Computed values

r2SCAN+rVV10 run on ZrMnSe3 [P4/nmm] (remark: the magnetic order is undecided) finished: largest atomic moment = 4.13 μB, magnetisation = 0.03 T, size of the spin polarisation at Fermi level = 36 %, lead of parallel spins over the best other order = -2 meV per magnetic atom
r2SCAN+D4 run on V7Se8 [P-3m1] (remark: the magnetic order is undecided) finished: largest atomic moment = 2.31 μB, magnetisation = 0.11 T, size of the spin polarisation at Fermi level = 58 %, lead of parallel spins over the best other order = -87 meV per magnetic atom
r2SCAN+U run on Fe2O9P2 [C2/c] finished: largest atomic moment = 3.84 μB, magnetisation = 0.00 T, lead of parallel spins over the best other order = -168 meV per magnetic atom
r²SCAN run on Fe2RhGe [F-43m] finished: largest atomic moment = 3.02 μB, magnetisation = 1.25 T, size of the spin polarisation at Fermi level = 22 %, lead of parallel spins over the best other order = 137 meV per magnetic atom
r2SCAN+U run on TiSrBaF6 [Pc] finished: largest atomic moment = 1.30 μB, magnetisation = 0.00 T, lead of parallel spins over the best other order = -2 meV per magnetic atom
r²SCAN run on AlMoVGe3 [C2] (remark: the magnetic order is undecided) finished: largest atomic moment = 1.06 μB, magnetisation = 0.16 T, size of the spin polarisation at Fermi level = 60 %, lead of parallel spins over the best other order = 0.0 meV per magnetic atom
r²SCAN run on MnZn3PrN4 [P-42m] (remark: 4f moments left out) finished: largest atomic moment = 3.39 μB, magnetisation = 0.37 T, size of the spin polarisation at Fermi level = 100 %, lead of parallel spins over the best other order = 12 meV per magnetic atom
r2SCAN+U run on CaMnO4Se [Pnma] finished: largest atomic moment = 4.05 μB, magnetisation = 0.00 T, lead of parallel spins over the best other order = -20 meV per magnetic atom